First-principles data

Compound & Space group & Case & Theory & Theoretical direct gap E$_g$,dir [eV] \\
\hline
GeSiO$_4$ & I-4m2, No. 119 & using the SnSiO$_4$ cell parameters & GGA-PBE & 2.179 \\
OsPAs & Pmn2$_1$, No. 31 & - & BLYP & 1.039 \\